DFT results

bare p(2×2) buckled-dimer (100) surface of germanium modified by adding 3.1 oxygen atoms per square nanometer, recoil ejection of Ge from the surface, kick along the outward normal to the Ge atom, which has 1 Ge-Ge and 3 Ge-O bonds to the surface and is outermost, 1.28 nm² cell at 0 K, one trajectory after a recoil of 4.322 eV, the departing fragment being the kicked atoms with any ligands that hung on them, less any that have broken away by r2SCAN molecular dynamics (remark: may be off, as the trajectory didn't conserve energy well) -> height gained by the departing fragment at t = 235.39 fs 3.52 Å
hydroxylated monoclinic HfO2(-111), with 2.3 terminal OH and 2.3 bridging OH per nm², then modified (OH replaced by F: 3.1 per nm²), recoil ejection of Hf from the surface, kick along the outward normal to the Hf atom, which has 6 Hf-O and 1 Hf-F bonds to the surface and lies 2.01 Å below the highest atom, 1.31 nm² cell at 0 K, one trajectory after a recoil of 24.01 eV, the departing fragment being the kicked atoms with any ligands that hung on them, less any that have broken away by r2SCAN molecular dynamics -> height gained by the departing fragment at t = 10.3 fs 0.52 Å, height gained by the departing fragment at t = 20.8 fs 1.01 Å, height gained by the departing fragment at t = 32.8 fs 1.51 Å, height gained by the departing fragment at t = 46.3 fs 2.00 Å, height gained by the departing fragment at t = 64.3 fs 2.53 Å, height gained by the departing fragment at t = 86.8 fs 3.02 Å
AlN(0001) at an F coverage of 3/4 relative to the outermost Al atoms, recoil ejection of AlF from the surface, outward-normal kick to the whole AlF group incl. shared ligands, 3 Al-N, 1 Al-F and 1 F-Al bonds to the surface, Al 1.69 Å below the highest atom, 1.00 nm² cell, 0 K, one trajectory, 13.12 eV recoil, departing fragment = kicked atoms plus ligands that stayed on them, minus any that broke away by r2SCAN molecular dynamics -> height gained by the departing fragment at t = 114.04 fs 3.53 Å, height gained by the departing fragment at t = 145.39 fs 4.02 Å
rearranged amorphous Al2O3 with F, recoil ejection of AlF from the surface, outward-normal kick to the whole AlF group incl. shared ligands, 4 Al-O, 1 Al-F and 1 F-Al bonds to the surface, Al 2.99 Å below the highest atom, 1.11 nm² cell, 0 K, one trajectory, 21.05 eV recoil, departing fragment = kicked atoms plus ligands that stayed on them, minus any that broke away by r2SCAN molecular dynamics (remark: a learned potential made the glass) -> height gained by the departing fragment at t = 55.93 fs 3.50 Å, height gained by the departing fragment at t = 77.75 fs 4.02 Å, height gained by the departing fragment at t = 95.45 fs 4.51 Å, height gained by the departing fragment at t = 113.92 fs 5.00 Å
initially bare Cu(111), then modified (added H: 13.7 per nm²), recoil ejection of CuH from the surface, kick along the outward normal to the group CuH as a whole with ligands that it shared with its neighbours, which has 9 Cu-Cu, 2 Cu-H and 2 H-Cu bonds to the surface and whose Cu lies 0.79 Å below the highest atom, 0.66 nm² cell at 0 K, one trajectory after a recoil of 5.716 eV, the departing fragment being the kicked atoms with any ligands that hung on them, less any that have broken away by r2SCAN molecular dynamics -> height gained by the departing fragment at t = 132.57 fs 3.50 Å, height gained by the departing fragment at t = 180.97 fs 4.01 Å
MoS2 monolayer with 5.7 added O atoms/nm², recoil ejection of SO2 from the surface, E_recoil = 3.316 eV applied to SO2 as a whole along the outward surface normal, 2 S-O and 1 S-Mo surface bonds, S 1.18 Å below the topmost atom, 1.40 nm² cell, 0 K, single trajectory, desorbing fragment = kicked atoms and any ligands dragged along, minus those lost by r2SCAN molecular dynamics (remark: may be off, as the trajectory didn't conserve energy well) -> height gained by the departing fragment at t = 18.86 fs 0.52 Å, height gained by the departing fragment at t = 51.03 fs 1.00 Å, height gained by the departing fragment at t = 102.03 fs 1.53 Å, height gained by the departing fragment at t = 153.03 fs 2.00 Å